First-principles data

Within r²SCAN+rVV10, HgIn2O2IBr2 (space group P-1) is found to have an E_f of -1.16 eV/atom.